First-principles data

formula, case, functional, remark, result
polar orthorhombic (Pca21) Hf0.25Zr0.75O2 with Sr on 6.25% of the cation sites and compensating vacancies on 3.12% of the O sites, "stress-free, one quasi-random Zr23Hf7Sr2O62 cell", r²SCAN+rVV10, -, effective coordination number of Sr 6.2; mean bond length around Sr 2.456 angstrom; effective coordination number of Zr 6.5; mean bond length around Zr 2.139 angstrom; effective coordination number of Hf 6.6; mean bond length around Hf 2.125 angstrom
polar orthorhombic (Pca21) Hf0.5Zr0.5O2 with Sr on 3.12% of the cation sites and compensating vacancies on 1.56% of the O sites, "clamped to the polar phase's (111) plane at +1% biaxial strain, in its own lowest orientation, one quasi-random Zr16Hf15SrO63 cell", r²SCAN+rVV10, -, effective coordination number of Sr 6.3; mean bond length around Sr 2.448 angstrom; effective coordination number of Hf 6.7; mean bond length around Hf 2.134 angstrom; effective coordination number of Zr 6.6; mean bond length around Zr 2.148 angstrom
perovskite SrZrO3 supercell of 8 formula units with 2 Sr replaced by Nd and another 1 Sr removed, "most stable of the arrangements considered, mechanically free, symmetry Pm", r²SCAN+rVV10, not checked against measurements, effective coordination number of Sr 7.5; largest Sr displacement magnitude u_max from ideal positions 0.26 angstrom; mean bond distance around Zr 2.095 angstrom; minimum Zr bond distance d_min 2.026 angstrom; effective coordination number of Zr 5.9; largest Zr displacement magnitude u_max from ideal positions 0.09 angstrom
polar orthorhombic (Pca21) HfO2 with Sr on 6.25% of the cation sites and Mo on 6.25% of the cation sites, "fully relaxed, single Hf28Sr2Mo2O64 SQS", r²SCAN+rVV10, -, effective coordination number of Sr 6.8; mean bond length around Sr 2.385 angstrom; effective coordination number of Hf 6.6; mean bond length around Hf 2.128 angstrom; effective coordination number of Mo 5.9; mean bond length around Mo 1.953 angstrom
layered perovskite Sr4Ti3O10 (Ruddlesden-Popper type) with Ca occupying 2 of the Sr sites in every 2 formula units, "lowest arrangement found, stress-free, space group Pc", r²SCAN+rVV10, not checked against measurements; the Ruddlesden-Popper cell can't hold tilts that may lower it, effective coordination number of Sr 10.3; largest Sr displacement magnitude u_max from ideal positions 0.09 angstrom; mean bond distance around Ti 1.951 angstrom; minimum Ti bond distance d_min 1.897 angstrom; effective coordination number of Ti 5.9; largest Ti displacement magnitude u_max from ideal positions 0.14 angstrom